First-principles data

When a two-dimensional (2D) nanosheet of trigonal SSeSi (P3m1) (1 monolayer) is calculated with optB88-vdW (remark: doubtful), the E_vac − E_CBM is 5.55 eV.
We ran PBE on a neutral germanium-site vacancy (V_{Ge}) in tetragonal Ge₄InLa₄Sn (P4/m) (30 atoms per supercell, pure elements as reference) and found that its E_form is 1.40 eV.
We ran PBE on rhombohedral Al₃Ga₂N₅ (R3̄m) and found that its lattice constant a is 2.935 Å and its c-axis length is 36.01 Å.
We ran PBEsol on a neutral carbon-site vacancy (V_{C}) (next to 2 Hf and 4 Ta) in tetragonal C₂HfTa (P4/mmm) (32 atoms per supercell, pure elements as reference) and found that its E_form is 0.77 eV.
We ran PBEsol on Te substituting for Sb (site 1 of 2) in B3PSb2 (P3m1) (under +1% of biaxial strain in the (0001) plane ({111} on the underlying cubic axes), 1 in 8) and found that its lattice constant a is 3.580 Å, its c-axis length is 8.617 Å, its doped-site bond distance d_avg, averaged over the 4 nearest neighbours is 2.259 Å and its relative change in volume per atom is -0.420 %.
When orthorhombic strontium iodide (SrI₂) (Pnma) is calculated with PBE0@PBE, the calculated Eg (direct) is 5.485 eV.
We ran PBE+D3(BJ) on Re3Se4Cl (P-1) and found that its E_f is -0.45 eV/atom.
When the (001) surface of rock-salt TiN (Fm-3m) (14.7 Å film) is calculated with PBEsol, the surface energy is 1.52 J/m².
When the (100) surface of GeSi3 (P2/m) (6.4 Å film, hydrogen-capped) is calculated with HSE06@PBE, the calculated bandgap energy is 1.99 eV.
We ran PBE on the (001) surface plane of tetragonal C₃Nb₂Ta (I4/mmm) (thickness t = 6.7 Å) and found that its density of electronic states g(E) within roughly 0.2 eV on either side of the Fermi level is 0.382 states/eV per atom.
When tetragonal CoFe₅MnNi (P4/mmm) is calculated with PBE, the volume is 11.6 Å³ per atom.
When the (110) surface plane of B2 AlPt (thickness t = 8.7 Å) is calculated with EAM (force field), the surface energy is 1.16 J/m².
We ran LDA on the (001) surface plane of rock-salt indium nitride (Fm3̄m) (thickness t = 14.0 Å) and found that its calculated bandgap energy is 0.00 eV. As measured, bulk InN (wurtzite, P63mc) has a band gap of 0.7 eV (298 K, approximate).
When a neutral tellurium-site vacancy (V_{Te}) in a sheet of MoSTe (calculated in a cell of 36 atoms) is calculated with HSE06 (remark: doubtful), the ionisation energy is 4.86 eV.
We ran PET-MAD-S 1.6+D3(BJ) (machine-learned potential) on luzonite-type Ga₃InP₄ and found that its GH is 44.50 GPa, its Young's modulus (Voigt–Reuss–Hill average) is 112.1 GPa, its mixing energy relative to InP and GaP in the F4̄3m structure is 23.05 meV/atom, its ν_VRH is 0.259, its Vickers hardness (empirical model) is 6.719 GPa and its polycrystalline longitudinal elastic wave velocity vl is 5.592 km/s.
When neutral lithium in an interstitial position (Liᵢ) in trigonal GeSi₅ (P3m1) (24-atom supercell, Ge-rich conditions) is calculated with PBE, the E_form is 0.34 eV.
We ran PBE on the (11-20) surface of Cd5STe4 (R3m) (6.7 Å film) and found that its E_vac − E_CBM is 3.30 eV.
We ran PBE on monoclinic Al₂Ga₃In₃N₈ (Pm) and found that its average nearest-neighbor distance around Ga (CN = 4) is 1.988 Å and its average nearest-neighbor distance around In (CN = 4) is 2.156 Å.
We ran r2SCAN on trigonal C₄Ge₂Si₅Sn (P3m1) (remark: doubtful: it includes the strain energy of another functional's geometry) and found that its E_f is 0.32 eV/atom.
We ran PBE on the (101) surface plane of tetragonal As₂CaCo₂ (I4/mmm) (thickness t = 7.5 Å) and found that its density of electronic states g(E) within roughly 0.2 eV on either side of the Fermi level is 0.624 states/eV per atom and its maximum spin magnetic moment on a single atom is 0.000 μB.
When the (112̄0) surface plane of trigonal GaInSb₂ (P3m1) (thickness t = 8.9 Å) is calculated with AM05, the calculated bandgap energy is 1.04 eV. Experimentally, bulk Ga0.5In0.5Sb (alloy, F-43m) has a band gap of 0.34 eV.
We ran PET-OMAD-S (machine-learned potential) on orthorhombic HfSi₂Ti (Pmn2₁) and found that its volume is 15.6 Å³ per atom.
When ZnCdSn2O6 (R3) is calculated with MS2 (remark: doubtful: it includes the strain energy of another functional's geometry), the E_f is -1.53 eV/atom.
When nitrogen incorporated on the oxygen sublattice (N_{O}) (site 3 of 5) in rhombohedral O₉Sc₄Y₂ (R3) (5.56% N substitution) is calculated with PBEsol, the M_tot per cell is 1 μB and the maximum spin magnetic moment on a single atom is 0.585 μB.
When a two-dimensional (2D) nanosheet of orthorhombic MoSSe (Pnma) (2-layer slab) is calculated with HSE06@PBE, the calculated Eg (direct) is 2.000 eV.
When RbO (Immm) is calculated with PBEsol, the E_f is -1.09 eV/atom. In experiments on it, the formation enthalpy is -472 kJ/mol for Rb2O2 (298 K).
We ran PBEsol on trigonal As₃Br₂Ca₆Cl (P31m) and found that its bulk modulus K is 35 GPa.
We ran MACE-MPA-0 (machine-learned potential) on a neutral S interstitial in zinc-blende CdS (F-43m) (32-atom cell, S-rich) and found that its E_form is 1.46 eV.
We ran PBEsol on a neutral titanium-site vacancy (V_{Ti}) in orthorhombic Al₄TaTi (Amm2) (calculated in a cell of 36 atoms) and found that its average displacement of first-nearest-neighbor atoms away from the defect site is -0.029 Å and its maximum host-atom displacement Δr_max is 0.057 Å.
We ran PBEsol on neutral antisite arsenic on the indium sublattice (As_{In}) in trigonal As₂GaIn (P3m1) (calculated in a cell of 36 atoms) (remark: doubtful) and found that its M_tot per cell is 0.246 μB and its maximum spin magnetic moment on a single atom is 0.029 μB.
We ran PBE on monoclinic Pd₂Si₄TiZr (Pm) and found that its density of electronic states g(E) within roughly 0.4 eV on either side of the Fermi level is 0.373 states/eV per atom.
We ran PBEsol on tetragonal C₃Ge (P4̄m2) and found that its GH is 234.7 GPa, its Young's modulus (Voigt–Reuss–Hill average) is 545.0 GPa, its elastic tensor component C11 is 588.2 GPa, its elastic tensor component C12 is 38.93 GPa, its elastic tensor component C13 is 136.1 GPa and its elastic tensor component C33 is 625.6 GPa.